crystal & symmetry & functional & formation energy [eV per atom] \\
\hline
Ca4Fe14O25 & C2 & r²SCAN+U & -1.98 \\